Computed values

amorphous In-Ga-Zn-O (In:Ga:Zn = 1:4:1), Ga atom (with a share of the trapped electrons; neighbours O at 1.86, 1.89 and 1.97 Å; nearest metal In at 2.77 Å; 1.41 Å from the defect) at an O vacancy holding one H (charge -1; as H on metal; the missing O was bonded to 1 In and 2 Ga; nearest metals Ga at 1.4 Å, In at 1.9 Å, Ga at 2.1 Å, In at 3.4 Å and Ga at 3.5 Å); r2SCAN ΔSCF (remark: not checked against measurements; a learned potential made the glass; metals trap two of the electrons, and in HSE06 such forms are almost never as stable as charge +1; without the cell's charged background, about 0.2 eV higher per unit of positive charge); core-level Ga 2p binding-energy shift (relative to its element's mean in the defect-free film) -0.79 eV
adsorbed PH3 on Al/Ni-terminated NiAl(110); detailed balance with unit sticking on optB88-vdW//rev-vdW-DF2 (remark: the same calculation in rev-vdW-DF2 missed its lab check on binding energies); log10 of the desorption rate constant in s⁻¹ (200 °C) 7.0; log10 of the desorption rate constant in s⁻¹ (300 °C) 8.5; log10 of the desorption rate constant in s⁻¹ (400 °C) 9.4
rutile-phase TiO2 containing 1 Al in place of Ti and 1 F in place of O per 8 formula units, coherent (110) epitaxy on MoO2, most stable of the configurations tested, P1, ideal rutile setting with a ≤ b, single-domain state at 0 K, strain held fixed; DFT-PBEsol (remark: the same calculation in r2SCAN+rVV10 missed its lab check; the cell is polar, so this may be a frozen ferroelectric's response; undoped rutile TiO2 comes out much too soft); lowest principal static permittivity 41.3; middle principal static permittivity 54.3; highest principal static permittivity 80.4
low-density a-InGaZnO4 (ρ = 4.75 g/cm³), O atom (neighbours Ga at 1.84 Å (which has 4 O), In at 2.09 Å (4 O), In at 2.14 Å (5 O); 2.75 Å from the defect) at an O vacancy (charge +2; the missing O was bonded to 2 In and 1 Ga; nearest metals In at 2.1 Å, In at 2.3 Å, Ga at 2.7 Å, Ga at 3.3 Å and Ga at 3.9 Å); LAK ΔSCF on r2SCAN geometries (remark: not checked against measurements; a learned potential made the glass; without the cell's charged background, about 0.2 eV higher per unit of positive charge); core-level O 1s binding-energy shift (relative to its element's mean in the defect-free film) 0.19 eV
β-Ga2O3, N_O center, threefold (two tetrahedral Ga neighbors) O site, neutral, 1 unpaired electron, 1e20 defects/cm³, axes b < c < a; HSE06 (partly with r2SCAN force constants) + T-matrix and Boltzmann transport (remark: the same calculation in r2SCAN missed its lab check; leaves out scattering by the defect's spin or reorientation); lattice thermal conductivity at 300 K (along a) 12.1 W/(m K); lattice thermal conductivity at 300 K (along b) 19.6 W/(m K); lattice thermal conductivity at 300 K (perpendicular to a and b) 16.2 W/(m K)
elementary step *Al(Me-amd)Cl2 → *Al(Me-amd)Cl + *Cl on CoAl(110) (Al/Co-terminated), Me-amd: N,N'-dimethylacetamidinate; harmonic transition-state theory on RPBE//rev-vdW-DF2 (remark: close to its periodic image, so may depend on the cell's size); log10 of the forward rate constant in s⁻¹ (200 °C) 10.0; log10 of the forward rate constant in s⁻¹ (300 °C) 10.5; log10 of the forward rate constant in s⁻¹ (400 °C) 10.8; log10 of the backward rate constant in s⁻¹ (300 °C, per site at unit coverages) 1.6; log10 of the reaction probability per collision from the gas (300 °C) -10.8
α-cristobalite SiO2(101) with 4.9 Q³ silanols/nm², O atom (in C4H12NOSi; bonded to H and Si; accepting an H bond from O, donating an H bond to O) of the adsorbed product of the step O-SiH2(NEt2)* + N2O → O-SiH(NEt2)(OH)* + N2 (earlier: SiH2(NEt2)2 binds at O-H and loses NEt2 as HNEt2), 0.61 nm⁻² coverage; r2SCAN+rVV10 (remark: the product may have lower forms); bond length O-H 0.97 Å; bond length O-Si 1.64 Å; hydrogen-bond length from H to its acceptor (accepted from O) 1.79 Å; hydrogen-bond length from H to its acceptor (donated to O) 1.90 Å; height above the adsorbate-free surface's top heavy atom 1.1 Å
near-interface V_O for SiO2 on the polar c-plane faces of 4H-SiC, 2.6 Å into the amorphous SiO2 from interface 1, the Si face (0001) of 4H-SiC against SiO2, site bonded to 2 Si; HISS (remark: one site in one model; not converged with the cell's size; the same calculation in HSE06 missed its lab check); transition level above valence band of 4H-SiC (+2/0) 0.97 eV
[1-10] symmetric tilt grain boundary with (112) boundary plane in C11b MoSi2; DFT-PBEsol (remark: not checked against measurements); grain boundary energy 1.715 J/m²
SiCl4 on GaAs(100) (2×2) with As dimers each bearing a single H, undissociated, 0.78 molecules/nm²; r2SCAN+rVV10 (remark: not checked against measurements); adsorption energy (negative if bound) -0.41 eV
splitting of chemisorbed SiHF into adsorbed SiF and a hydrogen adatom on Si-terminated TaSi2(10-12); rev-vdW-DF2 (remark: this method missed its lab check; the surface itself rearranges); activation barrier from the adsorbed reactant 0.12 eV
reaction of adsorbed H2O with adsorbed I to form adsorbed HI and adsorbed OH on the Si-terminated (110) facet of Mo3Si; harmonic transition-state theory on rev-vdW-DF2 (remark: this method missed its lab check on barriers); log10 of the forward rate constant in s⁻¹ (200 °C, per site at unit coverages) 5.3; log10 of the forward rate constant in s⁻¹ (300 °C, per site at unit coverages) 6.5; log10 of the forward rate constant in s⁻¹ (400 °C, per site at unit coverages) 7.4; log10 of the backward rate constant in s⁻¹ (300 °C, per site at unit coverages) 11.0
antipolar Pbca polymorph of HfO2 containing 6.25% tantalum in its cation sublattice and 3.12% nitrogen in its anion sublattice, 0 GPa, Hf30Ta2O62N2 quasirandom supercell, single configuration; DFT (LDA) (remark: not checked against measurements); energy relative to the polar Pca21 phase -18.3 meV per formula unit
cyclo[CH(SiH3)CHCHCHCH] on Si-terminated IrSi(011) (axes b < a < c); optB88-vdW//rev-vdW-DF2 (remark: the same calculation in rev-vdW-DF2 missed its lab check on binding energies; some starts fell apart, so it may be short-lived); harmonic free energy of adsorption at 10 Pa (200 °C) -0.12 eV; harmonic free energy of adsorption at 10 Pa (300 °C) 0.18 eV; harmonic free energy of adsorption at 10 Pa (400 °C) 0.48 eV
Mo (Im-3m), Al_Mo + C_i defect complex, 108-site supercell, pair separation 2.22 Å, 4 common host neighbors, C coordinated by 5 Mo; DFT (r2SCAN); change in the relaxation volume on pairing 0.3 Å³; largest displacement of a host atom 0.36 Å; Bader charge of Al 1.25 e; shortest Al-Mo distance 2.77 Å; displacement of Al off the lattice site 0.03 Å; Bader charge of C -1.66 e
single gas-phase pair of neutral Zn and Hf atoms, lowest-energy spin-unrestricted solution found; scalar-relativistic PBE0 (remark: unlike r2SCAN's); net number of unpaired spins (2 Å apart) 2